Simulation summary

| crystal | functional | theoretical minimum direct energy gap [eV] |
|---|---|---|
| orthorhombic perovskite KNbO3 | HISS | 5.123 |